First-principles data

When C$_{20}$H$_{10}$N$_4$Se$_2$ in No. 2 is calculated with rVV10, the theoretical energy band gap is 0.00 eV.

We ran LDA on SnIn$_3$Cu$_{12}$ in No. 123 and found that its theoretical energy band gap is 0.00 eV.

We ran HSE06 on MoTiSnS$_6$ in No. 156 and found that its theoretical energy band gap is 0.00 eV.

We ran HSE06 on PbZn4S4Te in Imm2 and found that its theoretical energy band gap is 1.25 eV.